First-principles data

1. Al2 Cu4 Hf1 Sr1 in P-6m2, #187: rVV10 formation energy from the elements -0.23 eV/atom
2. Ba1 Rh2 Zn1 in R-3m, #166: HSE theoretical bandgap energy 0.00 eV
3. Ca1 Ga2 O4 in Fd-3m, #227: BEEF-vdW harmonic mean of the directional hole effective masses 3.750 m_e, shear modulus (VRH average) 37.92 GPa, Young's modulus (Voigt–Reuss–Hill average) 104.3 GPa, second-order elastic constant C11 156.3 GPa, second-order elastic constant C12 129.7 GPa
4. Ni1 Ru1 Y2 Zn1 in Imm2, #44, -2% isotropic strain within the (001) plane: GGA-PBEsol (remark: without LO-TO splitting) highest Γ-point phonon frequency 221 cm^-1
5. MnP-type NiSi in Pnma, #62, uniaxial strain ∥ [100]: +2%, transverse dimensions constant: GFN1-xTB (tight binding) (remark: doubtful: it relaxed to a cell whose proportions differ from the given one's by over 8%) strain energy per atom 2.601 meV per atom, uniaxial tensile stress (negative in compression) 2.956 GPa
6. C2 Hf2 Zr1 in R-3m, #166: r2SCAN-L theoretical bandgap energy 0.00 eV
7. CaPtP in I41md: MACE-MPA-0 (machine-learned potential) shear modulus (VRH average) 39.32 GPa, Young's modulus (Voigt–Reuss–Hill average) 104.2 GPa, second-order elastic constant C11 145.2 GPa, second-order elastic constant C12 60.35 GPa, second-order elastic constant C13 80.04 GPa, second-order elastic constant C33 171.8 GPa
8. Pd1 Rh1 Y2 in P4/mmm, #123: BEEF-vdW (remark: doubtful) in-plane Drude plasma frequency 5.135 eV
9. CaLa2SiO6 in R-3: EV93 harmonic mean of the directional hole effective masses 1.577 m_e
10. C3 Mo2 Ti2 in I4/mmm, #139: HSE electronic density of states near the Fermi level (within about 0.2 eV) 0.411 states/eV per atom
11. F1 I1 O2 in Cc, #9: rVV10 average volume per atom 15.9 Å^3/atom
12. Sr2SeTe in R-3m: HSE theoretical bandgap energy 2.45 eV